| Crystal | Case | Method | Remark | Result |
|---|---|---|---|---|
| gaseous GaMe2(OSiMe3) | name: dimethyl(trimethylsiloxo)gallium | PBE0-D3(BJ)//ωB97X-D3(BJ) | not checked against measurements | VIE 9.05 eV; first adiabatic ionization energy 8.52 eV; EA_ad 0.19 eV; anion vertical electron detachment energy (VEDE) 1.21 eV |
| gaseous GeH2MeCl | name: chloro(methyl)germane | ωB97M-V//ωB97X-D3(BJ) | not checked against measurements | VIE 10.86 eV; first adiabatic ionization energy 10.20 eV |
| gaseous InMe2(OCH2CF3) | name: dimethyl(2,2,2-trifluoroethoxo)indium | PBE0-D3(BJ)//ωB97X-D3(BJ) | not checked against measurements | VIE 9.20 eV; first adiabatic ionization energy 8.52 eV; EA_ad 0.79 eV; anion vertical electron detachment energy (VEDE) 1.78 eV |
| gaseous SeCl(OiPr) | name: chloro(isopropoxo)selenium | r²SCAN-D4//ωB97X-D3(BJ) | not checked against measurements | VIE 8.53 eV; E(neutral) − E(anion) with both at the neutral equilibrium geometry 0.20 eV; EA_ad 1.82 eV; anion vertical electron detachment energy (VEDE) 3.18 eV |
| gaseous CuFCl | name: chlorofluorocopper | PBE0-D3(BJ)//ωB97X-D3(BJ) | - | VIE 11.65 eV |
| gaseous MnOF2 | name: difluorooxomanganese | B2GP-PLYP-D3(BJ)//ωB97X-D3(BJ) | not checked against measurements; spin-contaminated | VIE 11.26 eV; first adiabatic ionization energy 11.07 eV; EA_ad 3.33 eV; anion vertical electron detachment energy (VEDE) 3.97 eV |
| gaseous BCl(AsH3) | name: (arsine)chloroboron | PBE0-D3(BJ)//ωB97X-D3(BJ) | not checked against measurements; the neutral has a lower form | VIE 8.91 eV; first adiabatic ionization energy 6.98 eV; EA_ad (rearranged anion structure) 3.41 eV |
| gaseous Ni(NMe2)2 | name: bis(dimethylamido)nickel | PBE0-D3(BJ)//ωB97X-D3(BJ) | not checked against measurements; a ground state's spin is unsure | VIE 6.72 eV; first adiabatic ionization energy 6.64 eV; E(neutral) − E(anion) with both at the neutral equilibrium geometry 1.09 eV; EA_ad 1.22 eV |
| gaseous TaClBr | name: bromochlorotantalum | r²SCAN-D4//ωB97X-D3(BJ) | not checked against measurements; a ground state's spin is unsure | VIE 7.96 eV; first adiabatic ionization energy 7.60 eV; E(neutral) − E(anion) with both at the neutral equilibrium geometry 1.21 eV; EA_ad 1.23 eV; anion vertical electron detachment energy (VEDE) 1.29 eV |
| gaseous InMe2(NEtMe) | name: (ethylmethylamido)dimethylindium | r²SCAN-D4//ωB97X-D3(BJ) | not checked against measurements | VIE 7.20 eV; first adiabatic ionization energy 6.64 eV; EA_ad 0.47 eV; anion vertical electron detachment energy (VEDE) 1.10 eV |
| gaseous GaMePh | name: methyl(phenyl)gallium | PBE0-D3(BJ)//ωB97X-D3(BJ) | not checked against measurements | VIE 6.94 eV; first adiabatic ionization energy 5.80 eV; E(neutral) − E(anion) with both at the neutral equilibrium geometry 0.71 eV; EA_ad 1.16 eV; anion vertical electron detachment energy (VEDE) 1.53 eV |
| gaseous LuMe3 | name: trimethyllutetium | PBE0-D3(BJ)//ωB97X-D3(BJ) | not checked against measurements | VIE 8.25 eV; first adiabatic ionization energy 7.83 eV; E(neutral) − E(anion) with both at the neutral equilibrium geometry 0.66 eV; EA_ad 0.82 eV; anion vertical electron detachment energy (VEDE) 0.86 eV |